Calculated properties

Q: What does one-shot HSE06 on r2SCAN+rVV10 orbitals and geometries give for a free-standing ZrO2 slab (parent phase: polar orthorhombic Pca21, orientation: (111), cation layers: 4) (c as the polar axis, unpassivated) (remark: not checked against measurements; the k-mesh can miss a band edge)?
A: The ionization energy at the positive polar face is 6.85 eV, the ionization energy of the negative polar surface is 7.91 eV, the depth of the conduction band minimum below the vacuum level of the positive polar face is 2.38 eV, the electron affinity of the negative polar surface is 3.45 eV and the calculated band gap Eg (counting any surface states) is 4.47 eV.

Task: estimate the r2SCAN+rVV10 result for an unsupported 6-cation-layer HfO2 (110) slab cleaved from the tetragonal P42/nmc phase (Miller indices based on a 3.6 × 3.6 × 5.2 Å unit cell, each surface carrying 1 extra O in peroxide form per 26 Å² cell) (remark: not checked against measurements; it may have no barrier to the lower form; only metastable; the k-mesh can miss a band edge).
Answer: ionization energy averaged over both surfaces 7.41 eV, EA (average of both surfaces) 2.98 eV and calculated band gap Eg (counting any surface states) 4.43 eV

Q: What does one-shot HSE06 on r2SCAN+rVV10 orbitals and geometries give for a free-standing Hf0.5Zr0.5O2 slab (parent phase: polar orthorhombic Pca21, orientation: (011), cation layers: 5) (polar axis along c, alternating Hf and Zr planes, clean surfaces) (remark: not checked against measurements; it may have no barrier to the lower form; only metastable; the k-mesh can miss a band edge)?
A: The ionization energy at the positive polar face is 5.62 eV, the ionization energy of the negative polar surface is 7.04 eV, the depth of the conduction band minimum below the vacuum level of the positive polar face is 1.42 eV, the electron affinity of the negative polar surface is 2.84 eV and the calculated band gap Eg (counting any surface states) is 4.20 eV.